Compound, Symmetry, Theory, Remark, Result
CsPaF6, P6_3/mmc, HSE06, -, theoretical minimum direct band gap 6.89 eV
ThTl2Po3, C2/m, r²SCAN+rVV10, -, magnetic moment 0.00 μB per atom
Ta2NiC2, I4/mmm, r2SCAN, -, volume 11.3 Å³/atom
Na3Tc2PdAs3, Cmme, r2SCAN, the magnetic order is undecided, magnetic moment 0.00 μB per atom
Sm3Bi2, I4/mmm, PBEsol, -, energy to promote an f electron to empty band states (Hubbard-I limit) 5.8 eV
CoMn2O5(OH), Pmn2_1, r²SCAN+U, -, crystallographic density Dx 5.30 g/cm³; decomposition energy (negative if stable) 46 meV/atom
AgAlSiS4, I-4, PBE, -, magnetic moment 0.00 μB per atom
Ti2TcSi, Fm-3m, r2SCAN, -, magnetic moment 0.00 μB per atom